Computed values

| Formula | Space group | Functional | Result |
|---|---|---|---|
| beta-zirconium chloronitride | - | r2SCAN+rVV10 | rms atomic displacement of zirconium per Cartesian direction at 0 K 0.033 Å; rms atomic displacement of nitrogen per Cartesian direction at 0 K 0.050 Å; rms atomic displacement of chlorine per Cartesian direction at 0 K 0.052 Å |
| huangite (CaAl6(SO4)4(OH)12) | - | r2SCAN+rVV10 | rms atomic displacement of calcium per Cartesian direction at 0 K 0.059 Å; rms atomic displacement of aluminum per Cartesian direction at 0 K 0.045 Å; rms atomic displacement of hydrogen per Cartesian direction at 0 K 0.134 Å; rms atomic displacement of sulfur per Cartesian direction at 0 K 0.040 Å; rms atomic displacement of oxygen per Cartesian direction at 0 K 0.056 Å |
| scheelite-type ErCrO4 | - | r2SCAN+U | rms atomic displacement of erbium per Cartesian direction at 0 K 0.030 Å; rms atomic displacement of chromium per Cartesian direction at 0 K 0.037 Å; rms atomic displacement of oxygen per Cartesian direction at 0 K 0.056 Å |
| Be3(PO4)2·2H2O | C2/c | r2SCAN | rms atomic displacement of beryllium per Cartesian direction at 0 K 0.061 Å; rms atomic displacement of hydrogen per Cartesian direction at 0 K 0.149 Å; rms atomic displacement of phosphorus per Cartesian direction at 0 K 0.040 Å; rms atomic displacement of oxygen per Cartesian direction at 0 K 0.060 Å |
| YPtIn | P-62m, No. 189 | r2SCAN | rms atomic displacement of yttrium per Cartesian direction at 0 K 0.040 Å; rms atomic displacement of platinum per Cartesian direction at 0 K 0.033 Å; rms atomic displacement of indium per Cartesian direction at 0 K 0.037 Å |
| MnSnS3 | Pnma | r2SCAN+rVV10 | rms atomic displacement of manganese per Cartesian direction at 0 K 0.044 Å; rms atomic displacement of tin per Cartesian direction at 0 K 0.049 Å; rms atomic displacement of sulfur per Cartesian direction at 0 K 0.054 Å |
| CsIOF4 | Pnma, No. 62 | r2SCAN | rms atomic displacement of cesium per Cartesian direction at 0 K 0.052 Å; rms atomic displacement of iodine per Cartesian direction at 0 K 0.045 Å; rms atomic displacement of oxygen per Cartesian direction at 0 K 0.076 Å; rms atomic displacement of fluorine per Cartesian direction at 0 K 0.084 Å |
| sodium aluminum dioxide | P4_12_12, No. 92 | r2SCAN | rms atomic displacement of sodium per Cartesian direction at 0 K 0.067 Å; rms atomic displacement of aluminum per Cartesian direction at 0 K 0.044 Å; rms atomic displacement of oxygen per Cartesian direction at 0 K 0.059 Å |
| D024 HfPd3 | P6_3/mmc, No. 194 | r2SCAN | rms atomic displacement of hafnium per Cartesian direction at 0 K 0.030 Å; rms atomic displacement of palladium per Cartesian direction at 0 K 0.034 Å |
| Ba4BiAsO | I4mm, No. 107 | r2SCAN+rVV10 | rms atomic displacement of barium per Cartesian direction at 0 K 0.045 Å; rms atomic displacement of bismuth per Cartesian direction at 0 K 0.038 Å; rms atomic displacement of arsenic per Cartesian direction at 0 K 0.050 Å; rms atomic displacement of oxygen per Cartesian direction at 0 K 0.065 Å |
| Ba2MgIrO6 | Fm-3m, No. 225 | r2SCAN | rms atomic displacement of barium per Cartesian direction at 0 K 0.034 Å; rms atomic displacement of magnesium per Cartesian direction at 0 K 0.050 Å; rms atomic displacement of iridium per Cartesian direction at 0 K 0.025 Å; rms atomic displacement of oxygen per Cartesian direction at 0 K 0.057 Å |
| RbAgSe4 | P2_12_12_1, No. 19 | r2SCAN+rVV10 | rms atomic displacement of rubidium per Cartesian direction at 0 K 0.058 Å; rms atomic displacement of silver per Cartesian direction at 0 K 0.052 Å; rms atomic displacement of selenium per Cartesian direction at 0 K 0.050 Å |